Computed values

Task: estimate the PBEsol+SOC result for NaCaLuH6 (P-6).
Answer: hole conductivity effective mass (directional harmonic mean) 1.556 m_0

Task: estimate the r²SCAN+rVV10 result for AgHg2ScSe3S (Cm).
Answer: hole conductivity effective mass (directional harmonic mean) 0.658 m_0

Q: What does PBEsol give for K2GaCoO4 (Pm) (remark: doubtful)?
A: The hole conductivity effective mass (directional harmonic mean) is 6.134 m_0.

Q: What does r2SCAN give for KCaAs (P4/nmm) (remark: doubtful)?
A: The hole conductivity effective mass (directional harmonic mean) is 2.415 m_0.

Q: What does LAK give for Sr2CaPbTe4 (P2/m)?
A: The hole conductivity effective mass (directional harmonic mean) is 0.880 m_0.

Task: estimate the BEEF-vdW result for SrMg2As2 (I4/mmm).
Answer: hole conductivity effective mass (directional harmonic mean) 0.449 m_0, elastic stiffness constant C11 100.6 GPa, elastic stiffness constant C12 9.74 GPa, elastic stiffness constant C13 17.37 GPa and elastic stiffness constant C33 75.84 GPa

Task: estimate the HSE06 result for CuAuIn2Te4 (I-4).
Answer: hole conductivity effective mass (directional harmonic mean) 0.123 m_0 and excess enthalpy over a mechanical mixture of I-42d AuInTe2 and I-42d CuInTe2 -0.552 meV per atom

Q: What does r2SCAN give for In3AlAs3Sb (Pmm2)?
A: The hole conductivity effective mass (directional harmonic mean) is 0.087 m_0.